Calculated properties

When HgS (P6_3/mmc, No. 194) is calculated with HSEsol (remark: doubtful: it includes the strain energy of another functional's geometry), the E − E(P3221) is 253.3 meV/atom.